DFT results

| Compound | Space group | Method | Remark | E_mix (ref. AgZnGaTe3 and AgZnAlTe3, both Cm) [meV per atom] |
|---|---|---|---|---|
| Ag2Zn2AlGaTe6 | P1 | PET-OMat-S (machine-learned potential) | - | -0.101 |
| Ag4Zn4Al3GaTe12 | P1 | TM | doubtful: it includes the strain energy of another functional's geometry | 0.146 |
| Ag4Zn4AlGa3Te12 | P1 | TM | doubtful: it includes the strain energy of another functional's geometry | 0.130 |